Crystal  Case  Theory  Remark  0 K thermochemical threshold energy [eV]
the gas-phase dissociative electron attachment e⁻ + GeClI3 → GeI3 + Cl⁻  -  CCSD(T)//ωB97X-D3(BJ)  not checked against measurements  -0.01
dipolar dissociation (DD) channel e⁻ + CH₃CHF₂ → [CH₃]⁻ + [CHF₂]⁺ + e⁻ (gas phase)  parent molecule: 1,1-difluoroethane  r2SCAN-D4//ωB97X-D3(BJ)  not checked against measurements  12.72